First-principles data

compound  symmetry  system  theory  remark  result
reaction Si(CH3)3(OCH(CH2N(CH3)2)(CH3))* → dmap* + Si(CH3)3* on Ni(111)  -  dmap: 1-dimethylamino-2-propoxide  optB88-vdW//rev-vdW-DF2  the same calculation in rev-vdW-DF2 missed its lab check  activation energy from the adsorbed reactant 1.46 eV; transition-state energy relative to the gas-phase reactant -0.19 eV
Cl_O defect in a-In-Ga-O (In/Ga = 3/1)  -  O site originally coordinated by two Ga at 1.84 and 1.98 Å and two In at 2.24 and 2.43 Å  HISS  a learned potential made the glass; not checked against measurements; one site in one model; includes a lasting rearrangement of the glass  Fermi level, counted upwards from the conduction band minimum, at which the ion takes two electrons and parts into a neutral O vacancy and a distant ion (charge +1) 0.97 eV
Si(100)-2×1 with the dangling bond of every dimer atom saturated by one Cl  -  etch step (*Si)2(*SiCl)SiCl + HCl(g) → (*Si)(*SiCl)SiCl2 + *SiH (HCl breaking the Si-Si back bond; doped with As; As in place of a subsurface Si, two bonds from the site), simulation box with 1.18 nm² in-plane area  r2SCAN+rVV10  a state is metallic, and so sensitive to the k-mesh  ΔZPE_ads (before reaction) 0.01 eV
the reaction SiH3CH3* → CH3* + SiH3* on Si-terminated tetragonal MoSi2(112) precovered with 16.9 F per nm²  -  1.24 nm² cell  optB88-vdW//rev-vdW-DF2  the same calculation in rev-vdW-DF2 missed its lab check on clean surfaces' barriers; the layer has a lower arrangement that the search missed; the surface itself rearranges; the layer rearranges into a higher form than its reference, and a lower one may exist; may include a further rebuilding of the surface; the clean surface was searched harder than the layer; it binds differently on the clean surface  E_TS(covered) − E_TS(clean), both relative to the gas phase 2.12 eV
bond cleavage in SiH3Cl* giving SiH2Cl* + H* on Si-terminated C54-TiSi2(111) after preadsorption of 5.9 I atoms nm⁻²  -  slab area 1.36 × 10⁻¹⁴ cm² per cell  RPBE//rev-vdW-DF2  not checked against measurements; the surface itself rearranges; the layer has a lower arrangement that the search missed  ΔE_rxn (species adsorbed separately) 0.71 eV
complex-formation step [Hg(CH3N5)(OH)(H2O)2]⁺ + CH2N5⁻ → [Hg(CH2N5)2(H2O)2] + H2O in aqueous medium  -  ligand, in any protonation state: 5-aminotetrazolate  DLPNO-CCSD(T)/CBS//B3LYP-D4 plus ωB97M-V/SMD solvation with no outer waters  the same calculation in ωB97M-V/SMD missed its lab check; the method's mean absolute error on like measurements is 9.5 log units  log10 of the association constant at 25 °C 10.3
amorphous phase of In-Ga-Zn-O with 2:3:1 cation stoichiometry  -  O atom (bonded to 3 Ga at 1.83 to 1.94 Å), undefected host, quenched structure no. 4  HSE06 on r2SCAN geometries  such values missed their lab check; a learned potential made the glass  ¹⁷O QCC (C_Q) 5.85 MHz
amorphous indium gallium oxide with an atomic In:Ga ratio of 1:2  -  In atom (with a share of the trapped electrons; neighbours O at 2.12, 2.15, 2.22 and 2.25 Å; nearest metal Ga at 2.64 Å; 3.7 Å from the defect) at interstitial H (charge -1; as a hydroxyl; nearest metals Ga at 2.4 Å, Ga at 2.5 Å, Ga at 2.8 Å, In at 2.9 Å and In at 3.2 Å)  HSE06 on r2SCAN geometries  such values missed their lab check, which had only other elements; a learned potential made the glass; metals trap two of the electrons, and in HSE06 such forms are almost never as stable as charge +1; includes a lasting rearrangement of the glass  C_Q (e²qQ/h) of ¹¹⁵In -273 MHz; η (EFG) 0.15
isolated Pt atom adsorbed at the B-type ledge of Ag(111) (triangular microfacet geometry)  -  -  transition-state theory on r2SCAN+rVV10  this method missed its lab check on barriers; the adatom is metastable, as it's lower once it enters or rearranges the surface; the prefactor is assumed, and may be tenfold off; only a scale, as the barrier is under 3 kT  single-path rate of adatom descent at the step via atomic exchange at 25 °C 1.2e+12 s⁻¹; single-path rate of adatom descent at the step via atomic exchange at 100 °C 1.2e+12 s⁻¹; single-path rate of adatom descent at the step via atomic exchange at 250 °C 1.2e+12 s⁻¹; single-path rate of adatom descent at the step via atomic exchange at 400 °C 1.2e+12 s⁻¹
third transition state in the aqueous cleavage of the Si-N bond of Si(NH2)2(OH)-NHSiH3 (a cluster model of silicon nitride) by F⁻  -  2 further explicit waters, etchant at 1 mol/L, associative path; at this point: Si-N breaks and H transfer  ωB97M-V/SMD//B3LYP-D4  -  Wiberg bond index of the Si–N bond to the leaving group 0.21; q_IAO(central Si) 1.82 e; intrinsic atomic orbital (IAO) charge of the departing nitrogen -0.97 e
perovskite-phase BaTiO3 with Na occupying 1 of the Ba sites and Ta occupying 1 of the Ti sites in 8 formula units  -  single SQS, zero stress, Cm, pseudocubic a ≤ b ≤ c, monodomain, 0 K, clamped  r2SCAN+rVV10 with PBEsol's Born charges and ε∞  this method missed its lab check; the cell is polar, so this may be a frozen ferroelectric's response; its force constants are noisier than usual  static relative permittivity ε_r (lowest principal value) 37.0; intermediate principal static dielectric constant 62.1; largest principal static dielectric constant 64.2
interstitial-type N defect near the boundary of non-crystalline Al2O3 on non-crystalline InGa3Zn2O8  -  0.7 Å into the amorphous InGa3Zn2O8 from interface 2, bonded to 1 In + 2 O at charge +3, bonded to 1 Ga + 1 O + 2 Zn at charge -1  HSE06  one site in one model; shallow levels aren't counted; includes a wider rearrangement of the stack; a more oxidized form may be more stable  stable defect charge at E_F − E_V = 0, with E_V that of a-InGa3Zn2O8 3 e; most stable charge state when E_F lies at the CBM of a-InGa3Zn2O8 0.00 e
α-quartz SiO2  P3_221, no. 154  gallium at the silicon position paired with phosphorus at the silicon position (Ga_Si–P_Si), charge +1, spin 1/2, about C1 symmetry, nucleus: P with 4 O at 1.50 to 1.54 Å, part of the defect, 4.32 Å from the atom with the most spin  HSE06  HSE06, which gave the structure, may spread the hole too far; the isotropic part lacks core polarization  ³¹P Fermi contact hyperfine constant -1.64 MHz; anisotropic part of the ³¹P hyperfine tensor, (A∥ − a_iso)/2 0.27 MHz
Mn in place of Ti at the coincidence-lattice heterointerface of C54 TiSi2(001) and Si-terminated 3C-SiC(111)  -  interfacial area of 0.59 nm² per solute, 3:7 surface-cell matching, rotated 10.7°, strains of 1.6% and 1% applied to SiC, a the shortest and c the longest lattice axis  r²SCAN  this method missed its lab check; an idealized interface, with no sites tried inside the SiC  solute-induced change in the work of separation per solute atom in the Rice-Wang model, solute on the TiSi2 side after fracture (negative = embrittling) -0.10 eV; areal change in work of separation caused by the solute (negative if embrittling), solute on the TiSi2 fracture surface -0.03 J/m²
a-C:H (36 at.% H, C96H54)  -  reaction C=C + HCl → C(Cl)-CH of one molecule with one C=C bond, at one 1.34 Å bond picked for a low transition state, with the attacked C bonded to 3 C, and the double bond's other C to 1 H and 2 C at angles of 110° and 126° to the bond  PBE0-D3(BJ) on r2SCAN+rVV10 geometries  the same calculation in r2SCAN+rVV10 missed its lab check on reaction energies; the glass is a bond-switching model  reaction energy relative to the gas-phase molecule and the pristine glass (negative = exothermic) -0.53 eV
zircon-type ZrSiO4  -  phosphorus at the silicon position (P_Si), total magnetic moment 1 μB for q = 0 and 0 μB for q = -1, metastable configuration at q = 0  r²SCAN  one charge is never the lowest (negative U); it has rearranged away from the named sites; a lower electronic state was found; such energies were too low in their lab check  vertical photoionisation energy for electron release from charge state -1 4.09 eV; photon energy of vertical emission on hole capture at charge -1, if radiative 1.14 eV
amorphous InGaZnO4 with 6.9 OH per nm²  -  band of the O-H stretch of hydrogen-bonded OH bonded to Ga and In (one mode per cell) at the reacting site after the step O-H* + TiCl4 → O-TiCl3* + HCl, 1.2 nm² cell  PBEsol  not checked against measurements; one small patch, and a learned potential made the glass; the product may have lower forms; rough, from few k-points  infrared band strength per cell, summed over the two in-plane axes 840 km/mol
reaction Ni(CH2CHCH2)(Cp)* → Ni(cyclo[CCHCHCHCH])(CH2CHCH2)* + H* on Ni-terminated δ-Ni2Si(100) (axes b < a < c) precovered with 1.9 CH2CHCH2 per nm²  -  slab area 1.05 × 10⁻¹⁴ cm² per cell  harmonic transition-state theory on rev-vdW-DF2  this method missed its lab check on clean surfaces' barriers; the barrier may be too high, as the path starts above the reactants' lowest state; may be too fast, as any rise to the separated fragments isn't counted  log10 of the reactive sticking coefficient at 300 °C, neglecting site blocking by the layer 0.0
SiH3N(CH3)2 adsorbed on Co/Si-terminated CoSi(100) precovered with 13.7 Si per nm²  -  1.17 nm² cell  r2SCAN+rVV10//rev-vdW-DF2  the same calculation in rev-vdW-DF2 missed its lab check on clean surfaces; an adsorbed state may be short-lived; it may split as it lands; the slab's lower magnetic state isn't used; it binds differently on the clean surface  adsorption energy difference from the bare surface (positive if weaker) 1.27 eV
In_1 on clean MgO(100)  -  -  HSE06+D3(BJ)//r2SCAN+rVV10  the same calculation in r2SCAN+rVV10 missed its lab check on metal adatoms  adsorption energy relative to the free atom (negative = bound) -0.923 eV
HCHO adsorbed on Ir(111) with a precoverage of 7.8 CO nm⁻²  -  slab area 1.03 × 10⁻¹⁴ cm² per cell  rev-vdW-DF2  this method missed its lab check on clean surfaces; the layer rearranges into a higher form than its reference, and a lower one may exist  adsorption energy (negative values indicate binding) -0.70 eV
SiH3SiH2SiH2–H bond-breaking step Si3H8* → SiH3SiH2SiH2* + H* on Si-terminated NbSi2(10-12) with 7.8 CH3O nm⁻² preadsorbed  -  slab area 1.53 × 10⁻¹⁴ cm² per cell  harmonic transition-state theory on RPBE//rev-vdW-DF2  the surface itself rearranges; the layer rearranges into a higher form than its reference, and a lower one may exist; the barrier may be too high, as the path starts above the reactants' lowest state  log10(k_rev/s⁻¹) at 300 °C, per site at unit coverages 3.2
wurtzite GaN  P6_3mc, no. 186  phosphorus at the nitrogen position paired with a nitrogen monovacancy (P_N–V_N), charge 0, Cs symmetry, local vibrational mode: the 2nd highest of 3, mainly a stretch of Ga-P, in a phonon gap  r²SCAN  -  mode kinetic energy fraction on the defect P 0.74; squared amplitude of the normalized mass-weighted eigenvector on a Ga atom 2.23 Å from the defect P 0.17; squared amplitude of the normalized mass-weighted eigenvector on a Ga atom 2.26 Å from the defect P 0.03; polar angle θ of the displacement relative to c (defect P) 63 degrees
interstitial-type In defect near the boundary of non-crystalline Al2O3 on non-crystalline InGaZn4O7  -  4.6 Å into the amorphous Al2O3 from interface 1, bonded to 5 O at charge +3, bonded to 1 Al + 3 O at charge +1  r²SCAN  one site in one model; one charge is only metastable; includes a wider rearrangement of the stack; not converged with the cell's size; the same calculation in HSE06 missed its lab check  thermodynamic transition level ε(+3/+2) relative to the valence band maximum of amorphous InGaZn4O7 2.54 eV; thermodynamic transition level ε(+3/+1) relative to the valence band maximum of amorphous InGaZn4O7 1.93 eV